[SevenNet-l3i5 (machine-learned potential)] PtPd6Ag [No. 225]: Hill-averaged shear modulus G_H = 49.74 GPa, Young's modulus E in the Hill approximation = 135.7 GPa, elastic tensor component C11 = 200.6 GPa, elastic tensor component C12 = 149.0 GPa, elastic tensor component C44 = 77.08 GPa, Poisson's ratio (Hill) = 0.364